First-principles data

trigonal Ti₂CN (space group No. 164) by GGA-PBE -> density of states within about 0.2 eV of the Fermi energy 0.427 states/eV per atom, average electron speed at the Fermi level 3.711 10⁵ m/s
orthorhombic GaAlP₂ (gallium aluminum phosphide) (space group No. 26), (010) slab, d_slab = 20.0 Å by HSE06@PBE -> electron affinity (EA) 3.5 eV
cubic Si₄GeC₃ (space group No. 215) by GGA-PBE -> bulk modulus K 153 GPa
Li2RhPtGa4 (space group R-3m), (10-10) surface, 6.3 Å film by GGA-PBE -> average nearest-neighbor distance 2.581 Å, separation of the film's two opposite outermost atomic planes 5.771 Å, minimum interatomic distance 2.452 Å